First-principles data

Task: estimate the MACE-MPA-0 (machine-learned potential) result for orthorhombic CaPb2Te3 (Immm, No. 71).
Answer: E_f -0.84 eV/atom

Task: estimate the r²SCAN result for monoclinic NiAg3Cu4 (P2/m, No. 10).
Answer: E_f 0.17 eV/atom

Q: What does PBEsol give for orthorhombic Ca2SnSe4 (Cmmm, No. 65)?
A: The E_f is -1.27 eV/atom.

Q: What does SevenNet-l3i5 (machine-learned potential) give for HfZrNbSb (I4/mmm)?
A: The E_f is -0.25 eV/atom.